{"formula": "SnSi2CGe2(100)", "sg": "I-4m2", "case": "film thickness 7.3 Å", "xc": "GGA-PBEsol", "remark": "doubtful", "D(E) averaged from about 0.2 eV below to about 0.2 eV above EF [states/eV per atom]": 0.371}
{"formula": "Mg3O2Se", "sg": "P-3m1", "case": "P_O, sublattice concentration 1/8", "xc": "GGA-PBE", "remark": "doubtful", "substitution energy E_sub [eV]": 4.23}